Simulation summary

Calculations on Cl3GaK (space group #14) with r2SCAN+rVV10 yield a mean Bader charge (K) of 0.88 e, a mean Bader charge (Ga) of 1.12 e and a mean Bader charge (Cl) of -0.67 e.